Calculated properties

amorphous InGaZnO$_{4}$ cooled from the melt at 3 K/ps, O atom (bonded to 1 Ga and 2 Zn at 1.87 to 2.03 Å), melt-quench model no. 4, without defects by HSE06 on r²SCAN geometries (remark: such values missed their lab check; a learned potential made the glass) => electric quadrupole coupling constant C_Q of the O-17 nucleus -1.44 MHz